Computed values

## SiH4-adsorbed hydroxylated α-Al2O3 (0001) surface, 15.3 bridging OH groups/nm², coverage 0.73 × 10¹⁴ cm⁻², molecular state
r2SCAN+rVV10 results
remark: not checked against measurements
E_slab+ads − E_slab − E_ads,free: -0.30 eV

## NbCp(CO)4 adsorbed on Si-terminated NbSi2(10-12)
RPBE//rev-vdW-DF2 results
remark: the same calculation in rev-vdW-DF2 missed its lab check; some starts fell apart, so it may be short-lived
chemisorption or physisorption energy (negative if bound): 0.58 eV
formation energy relative to Nb(s), CH4(g), H2O(g) and H2(g): 14.50 eV

## adsorbed HCOOH on Si(110):H with every surface Si site bearing one H, coverage 0.80 × 10¹⁴ cm⁻², molecular state
r2SCAN+rVV10 results
remark: not checked against measurements; at best metastable, as a reacted form is lower in r2SCAN+rVV10
E_slab+ads − E_slab − E_ads,free: -0.22 eV

## AlCl3 adsorbed on fluorinated rutile GeO2(110), with 5.6 terminal F and 5.6 bridging F per nm², coverage 0.93 per nm², intact
rev-vdW-DF2//r2SCAN+rVV10 results
remark: not checked against measurements; the gap nearly closes, so it's sensitive to the cell and method; depends on the slab's thickness; counts from the monomer, though the vapour can be largely dimers; at best metastable, as a reacted form is lower in r2SCAN+rVV10
E_slab+ads − E_slab − E_ads,free: -0.79 eV